Calculations on a (001)-cut slab of alpha-PbO2-type TiO2 (Pbcn) with 10 cationic layers and vacuum on both sides (indexed with a = 4.5 Å, b = 5.5 Å, c = 4.9 Å, no adsorbates) with PBEsol on r²SCAN+rVV10 geometries (remark: not checked against measurements; these methods wrongly put other TiO2 phases below rutile) yield an energy relative to the bulk rutile (P42/mnm) phase of 164.2 meV per cation and an energy of the crystal that it was cut from relative to the bulk rutile (P42/mnm) phase of -23.0 meV per cation.